crystal	symmetry	system	functional	result	observed
hexagonal Ba₃La₅Ga₁₂	P-6m2, hexagonal	-	r²SCAN+rVV10	ρ 5.71 g/cm^3; cohesive energy 3.91 eV/atom	-
rhombohedral Sb₂Po₃	R-3m, rhombohedral	-	the single-layer tool (HSE06, on r²SCAN+D4's structure)	band gap Eg of an isolated single layer at the HSE06 level 0.45 eV	-
monoclinic BeB₆C	C2/m, monoclinic	-	r2SCAN	bulk modulus B 239 GPa	-
monoclinic Y₆Mg₆N₄Se₇Br₂F₂(023) surface	C2/m, monoclinic	-	r2SCAN	surface formation energy 0.74 J m⁻²	-
Ba3MgZn2O6	P3112	-	r2SCAN	ρ 5.45 g/cm^3; energy relative to competing phases 31 meV atom⁻¹; cohesive energy 4.76 eV/atom	-
Th3SiC	Cmcm	-	PBEsol	ΔHf -0.43 eV/atom	-
tetragonal Cu₄ZrTe₄	I-42m, tetragonal	-	r²SCAN+rVV10	average volume per atom 24.4 Å³/atom	-
Ag4PbMg7Ga4Se16	P-4	-	r2SCAN	average volume per atom 26.3 Å³/atom	-
orthorhombic ZnAlPSe	Pmn2₁, orthorhombic	-	HSE06	calculated energy band gap 3.09 eV	-
orthorhombic TaCoSi	Pnma, orthorhombic	-	r2SCAN	ρ 11.40 g/cm^3; energy relative to competing phases -119 meV atom⁻¹; cohesive energy 6.43 eV/atom; DOS(EF) 0.22 per eV per atom	-
triclinic Cs₈Zn₁₁GeS₁₆	P1, triclinic	-	HSE06	calculated electronic band gap Eg with SOC included 2.85 eV	-
ZrIrZn	Cmcm	(100) surface	LDA	workfunction 4.41 eV	-
3C-silicon carbide	F-43m, cubic	-	r2SCAN	ΔHf -0.30 eV/atom	formation enthalpy -62.7 kJ/mol (3C, 298 K)
trigonal NaTh₂Ga₂Ge₂N₂	P-3m1, trigonal	-	r²SCAN+rVV10	magnetization M 0.00 μB per atom	-
cubic LiLa₄Ni(110) surface	F-43m, cubic	treated as non-magnetic	r2SCAN	surface formation energy 0.80 J m⁻²	-
orthorhombic zinc antimony nitride (Zn₂SbN₃)	Imm2, orthorhombic	-	r²SCAN+rVV10	bulk modulus B 153 GPa	-